MnCoGe (manganese cobalt germanide) (P6_3/mmc), substitutional rhodium on the cobalt site, on 1 of 12 sublattice sites | DFT (LDA) (remark: doubtful: it includes the strain energy of another functional's geometry) | energy of substitution 0.12 eV
Zr2TiS6 (zirconium titanium sulfide) (P-3m1), substitutional phosphorus on the sulfur site (site 2 of 3), on 1 of 24 sublattice sites | HSE06+D3(BJ) (remark: doubtful: it includes the strain energy of another functional's geometry) | energy of substitution 3.19 eV
CdHg3Zn4Te8 (Pmm2), In substituting for Hg (site 2 of 2), 1 in 6 | DFT-PBEsol | energy of substitution 0.33 eV
Ca2Zn3Ga4Si (C222), Al substituting for Ga (site 3 of 3), 1 in 12 | PET-MAD-S 1.6 (machine-learned potential) | energy of substitution 0.31 eV
MgYAu2 (P63/mmc), Mn substituting for Mg, 1 in 8 | DFT-r2SCAN | energy of substitution 0.61 eV
CdI2-type hafnium disulfide, substitutional gallium on the hafnium site, on 1 of 9 sublattice sites | DFT (LDA) (remark: doubtful: it includes the strain energy of another functional's geometry) | energy of substitution 4.49 eV
intermetallic NiCu2Zn3 (P-3m1), substitutional silver on the copper site (site 3 of 3), on 1 of 12 sublattice sites | MS-B86bl (remark: doubtful: it includes the strain energy of another functional's geometry) | energy of substitution 0.33 eV
T′-La2CuO4 (I4/mmm), Nb substituting for La, 1 in 10 | MACE-MPA-0 (machine-learned potential) | energy of substitution 1.17 eV
Si5C (P2/m), substitutional arsenic on the silicon site (site 3 of 5), on 1 of 20 sublattice sites | vdW-DF2 (remark: doubtful: it includes the strain energy of another functional's geometry) | energy of substitution 0.33 eV
TaNb2AlB8 (tantalum niobium aluminum boride) (P6/mmm), substitutional tungsten on the tantalum site, on 1 of 4 sublattice sites | BEEF-vdW | energy of substitution 1.64 eV
intermetallic Hf3Zr3FeBi2 (P31m), substitutional sodium on the zirconium site, on 1 of 9 sublattice sites | DFT-HSE06 | energy of substitution 1.01 eV
sinoite (disilicon dinitride oxide), substitutional manganese on the silicon site, on 1 of 16 sublattice sites | DFT-PBEsol | energy of substitution 4.49 eV
Pd3Tl2Se2 (palladium thallium selenide) (R-3m), substitutional sulfur on the selenium site, on 1 of 8 sublattice sites | PET-MAD-S 1.6 (machine-learned potential) | energy of substitution -0.10 eV
Hf3ZrS7Se (P3m1), substitutional phosphorus on the sulfur site (site 1 of 7), on 1 of 28 sublattice sites | DFT-r2SCAN (remark: doubtful: it includes the strain energy of another functional's geometry) | energy of substitution 2.98 eV
InGaSe2 (indium gallium selenide) (P3m1), substitutional bismuth on the selenium site (site 4 of 4), on 1 of 16 sublattice sites | rev-vdW-DF2 | energy of substitution 1.93 eV
intermetallic SrPd4Ag (F-43m), substitutional calcium on the strontium site, on 1 of 4 sublattice sites | DFT (LDA) (remark: doubtful: it includes the strain energy of another functional's geometry) | energy of substitution -0.37 eV